Calculations on Na3Tl2Br5 [C2/m] with DFT (r2SCAN) yield a heat of formation of -1.54 eV/atom.

Calculations on rhombohedral ordered In₀.₅Al₀.₅P₀.₂₅As₀.₇₅ [R3m, rhombohedral] with r²SCAN+D3(BJ)+SOC (remark: doubtful: it includes the strain energy of another functional's geometry) yield a heat of formation of -0.47 eV/atom.

Calculations on tetragonal LaPdZnGa₂ [I4̄m2, tetragonal] with DFT (r2SCAN) yield a heat of formation of -0.71 eV/atom.

Calculations on trigonal Ta₂Nb₃VC₃ [P3m1, trigonal] with r²SCAN+D3(BJ) yield a heat of formation of -0.62 eV/atom.

Calculations on tetragonal Sr₂Cu₂InSi [P4mm, tetragonal] with hybrid DFT (HSE06) yield a heat of formation of -0.28 eV/atom.

With BEEF-vdW, we obtain for tetragonal ordered PbS₀.₂Se₀.₈ [I4/mmm, tetragonal] a heat of formation of -0.60 eV/atom.

Calculations on tetragonal Cu₅AgSi [P4/mmm, tetragonal] with optB88-vdW yield a heat of formation of 0.09 eV/atom.

With DFT (r2SCAN), we obtain for rhombohedral ordered Sn₀.₄Ge₀.₆ [R3m, rhombohedral] a heat of formation of 0.04 eV/atom.

With SevenNet-0 (machine-learned potential), we obtain for rhombohedral CuGeAsTe [R3m, rhombohedral] a heat of formation of -0.06 eV/atom.

Calculations on trigonal Zr₂N [P3̄m1, trigonal] with RPA@r²SCAN yield a heat of formation of -1.27 eV/atom.

With DFT (r2SCAN), we obtain for orthorhombic Cs₂Rb₂TeHI [Imm2, orthorhombic] a heat of formation of -1.13 eV/atom.

With hybrid DFT (HSE06), we obtain for TiIrAl [P-62m] a heat of formation of -1.05 eV/atom.

With PET-MAD-S 1.6 (machine-learned potential), we obtain for hexagonal Ti₂MoCu₆ [P6/mmm, hexagonal] a heat of formation of 0.02 eV/atom.

Calculations on trigonal BaMg₂P₂O₈ [P3̄, trigonal] with DFT-PBEsol yield a heat of formation of -2.81 eV/atom.

With MACE-MPA-0 (machine-learned potential), we obtain for Al5Ge [Cmmm] a heat of formation of 0.06 eV/atom.

Calculations on Zr2ZnAl3 [R-3m] with PET-OMat-S (machine-learned potential) yield a heat of formation of -0.52 eV/atom.

Calculations on RuNiCu2Al4 [Pmmm] with hybrid DFT (HSE06) (remark: doubtful: it includes the strain energy of another functional's geometry) yield a heat of formation of -0.56 eV/atom.

Calculations on orthorhombic Ag₂POF₅ [Imm2, orthorhombic] with SevenNet-l3i5 (machine-learned potential) yield a heat of formation of -1.79 eV/atom.

Calculations on tetragonal CdGa₂Se₄ (cadmium selenogallate) [P4̄2m, tetragonal] with hybrid DFT (HSE06) yield a heat of formation of -0.73 eV/atom.

With MACE-MPA-0 (machine-learned potential), we obtain for orthorhombic BiPO₄ (bismuth orthophosphate) [Cmcm, orthorhombic] a heat of formation of -2.14 eV/atom. In the lab, BiPO4 (monoclinic, P21/c) shows a formation enthalpy of -1173 kJ/mol.

Calculations on rhombohedral WTi₂TaC₄ [R3m, rhombohedral] with MACE-MPA-0 (machine-learned potential) yield a heat of formation of -0.61 eV/atom.

With MACE-MPA-0 (machine-learned potential), we obtain for tetragonal AgMgAsS₄ [I4̄, tetragonal] a heat of formation of -0.40 eV/atom.

With r²SCAN+D3(BJ)-ATM, we obtain for Sr2CaRuO6 [I4/m] a heat of formation of -2.45 eV/atom.

With DFT-PBEsol, we obtain for rhombohedral BaIrNiGa [R3m, rhombohedral] a heat of formation of -0.29 eV/atom.